Simulation summary

| Formula | Case | Method | Remark | Result |
|---|---|---|---|---|
| B on Si's site with added H near the interface of pseudomorphic Si0.75Ge0.25 on Si(001) | 0.7 Å into the Si from interface 1 | r²SCAN | one site in one model; one charge is only metastable; the passivant doesn't stay bonded at the defect; the same calculation in HSE06 missed its lab check | (0/-1) charge transition level above the VBM of Si0.75Ge0.25 1.40 eV; (0/-2) charge transition level above the VBM of Si0.75Ge0.25 0.83 eV |
| a Si vacancy near the interface of SiO2 on Si0.75Ge0.25(110) strained to Si | 8.7 Å into the Si0.75Ge0.25 from interface 1, at a site bonded to 3 Ge + 1 Si | HISS | one site in one model; the same calculation in HSE06 missed its lab check | (0/-1) charge transition level above the VBM of Si0.75Ge0.25 0.79 eV |